Simulation summary

Pb₃SnZn₂Ba₃ (No. 8) by PBEsol (remark: doubtful: the cell and its end members may not have kept one structure) -> mixing enthalpy with respect to C2/m Ba₃Zn₂Sn₄ and C2/m Ba₃Zn₂Pb₄ -0.754 meV/atom